DFT results

With PBE0-D3(BJ)//ωB97X-D3(BJ), we obtain for the gas-phase dissociative ionization e⁻ + SiMe3I → SiMe3⁺ + I + 2 e⁻ (remark: not checked against measurements) a thermochemical threshold energy at 0 K of 9.73 eV. With B2GP-PLYP-D3(BJ)//ωB97X-D3(BJ), we obtain for the gas-phase ion-pair formation e⁻ + MoO2Cl(OMe) → MoO2(OMe)⁺ + Cl⁻ + e⁻ (remark: not checked against measurements) a thermochemical threshold energy at 0 K of 9.23 eV. With PBE0-D3(BJ)//ωB97X-D3(BJ), we obtain for the gas-phase dissociative ionization e⁻ + SnCl(OMe) → SnCl + OCH3⁺ (rearranged) + 2 e⁻ (remark: not checked against measurements) a thermochemical threshold energy at 0 K of 10.64 eV. With CCSD(T)//ωB97X-D3(BJ), we obtain for the electron-induced dipolar dissociation of gaseous AlHBr into H⁻ and AlBr⁺ (remark: not checked against measurements) a thermochemical threshold energy at 0 K of 9.84 eV. Calculations on the gas-phase dissociative ionization e⁻ + SOF2 → SOF + F⁺ + 2 e⁻ with CCSD(T)//ωB97X-D3(BJ) (remark: not checked against measurements) yield a thermochemical threshold energy at 0 K of 21.31 eV. Calculations on the gas-phase dissociative ionization e⁻ + MoH2F2 → MoHF2 + H⁺ + 2 e⁻ with r2SCAN-D4//ωB97X-D3(BJ) (remark: not checked against measurements; a ground state's spin is unsure) yield a thermochemical threshold energy at 0 K of 16.25 eV. With B2GP-PLYP-D3(BJ)//ωB97X-D3(BJ), we obtain for the gas-phase dissociative electron attachment e⁻ + PH2Ph → PH2⁻ + Ph (remark: not checked against measurements) a thermochemical threshold energy at 0 K of 2.39 eV. Calculations on the gas-phase dissociative electron attachment e⁻ + CuCp(PH3) → Cu(PH3) + Cp⁻ with ωB97M-V//ωB97X-D3(BJ) (remark: not checked against measurements) yield a thermochemical threshold energy at 0 K of 1.83 eV. With ωB97M-V//ωB97X-D3(BJ), we obtain for NCO⁻ formation from Al(NCO)<sub>3</sub> by gas-phase DEA with loss of neutral Al(NCO)<sub>2</sub> (remark: not checked against measurements) a thermochemical threshold energy at 0 K of 1.90 eV. With r2SCAN-D4//ωB97X-D3(BJ), we obtain for the Ge⁻ + F channel of DEA to gaseous GeF (remark: not checked against measurements) a thermochemical threshold energy at 0 K of 3.89 eV. Calculations on the gas-phase dissociative ionization e⁻ + B(OiPr) → B⁺ + OiPr + 2 e⁻ with r2SCAN-D4//ωB97X-D3(BJ) (remark: not checked against measurements) yield a thermochemical threshold energy at 0 K of 14.90 eV. Calculations on the gas-phase ion-pair formation e⁻ + Zr(NHMe)(OMe)3 → Zr(OMe)3⁺ + NHMe⁻ + e⁻ with r2SCAN-D4//ωB97X-D3(BJ) (remark: not checked against measurements) yield a thermochemical threshold energy at 0 K of 9.25 eV. With CCSD(T)//ωB97X-D3(BJ), we obtain for the Ag⁺ + PF<sub>3</sub>⁻ ion-pair channel in electron collisions with gas-phase Ag(PF<sub>3</sub>) (remark: not checked against measurements) a thermochemical threshold energy at 0 K of 8.05 eV. With ωB97M-V//ωB97X-D3(BJ), we obtain for the gas-phase DEA reaction NbOCl + e⁻ → NbO⁻ + Cl (remark: not checked against measurements) a thermochemical threshold energy at 0 K of 3.41 eV. With PBE0-D3(BJ)//ωB97X-D3(BJ), we obtain for the electron-induced dipolar dissociation of gaseous MoSCl<sub>2</sub> into S⁻ and MoCl<sub>2</sub>⁺ (remark: not checked against measurements) a thermochemical threshold energy at 0 K of 11.08 eV. Calculations on dissociative electron attachment to gas-phase WO<sub>2</sub>Cl<sub>2</sub> yielding Cl⁻ and WO<sub>2</sub>Cl with PBE0-D3(BJ)//ωB97X-D3(BJ) (remark: not checked against measurements) yield a thermochemical threshold energy at 0 K of 1.10 eV. With r2SCAN-D4//ωB97X-D3(BJ), we obtain for the dissociative (e,2e) reaction of gas-phase NbOF<sub>3</sub> leading to neutral NbOF<sub>2</sub> and the F⁺ ion (remark: not checked against measurements) a thermochemical threshold energy at 0 K of 23.83 eV. With PBE0-D3(BJ)//ωB97X-D3(BJ), we obtain for the gas-phase dissociative ionization e⁻ + InH3(NHMe2) → InH2(NHMe2)⁺ + H + 2 e⁻ (remark: not checked against measurements) a thermochemical threshold energy at 0 K of 8.51 eV. Calculations on the dissociative (e,2e) reaction of gas-phase SnF<sub>4</sub> leading to neutral SnF<sub>3</sub> and the F⁺ ion with B2GP-PLYP-D3(BJ)//ωB97X-D3(BJ) (remark: not checked against measurements) yield a thermochemical threshold energy at 0 K of 21.87 eV. With CCSD(T)//ωB97X-D3(BJ), we obtain for dissociative electron attachment to gas-phase SiH<sub>4</sub> yielding H⁻ and SiH<sub>3</sub> (remark: not checked against measurements) a thermochemical threshold energy at 0 K of 3.17 eV. With ωB97M-V//ωB97X-D3(BJ), we obtain for the gas-phase ion-pair formation e⁻ + Te(tBu) → Te⁻ + tBu⁺ + e⁻ (remark: not checked against measurements) a thermochemical threshold energy at 0 K of 6.69 eV. With CCSD(T)//ωB97X-D3(BJ), we obtain for the gas-phase dissociative electron attachment e⁻ + GaMe(OEt) → GaMe + OEt⁻ (remark: not checked against measurements) a thermochemical threshold energy at 0 K of 0.69 eV. With PBE0-D3(BJ)//ωB97X-D3(BJ), we obtain for the gas-phase dissociative ionization e⁻ + SiMe2Br2 → SiMe2Br + Br⁺ + 2 e⁻ (remark: not checked against measurements) a thermochemical threshold energy at 0 K of 15.82 eV. With CCSD(T)//ωB97X-D3(BJ), we obtain for the gas-phase dissociative electron attachment e⁻ + AsH → As⁻ + H (remark: not checked against measurements) a thermochemical threshold energy at 0 K of 1.97 eV.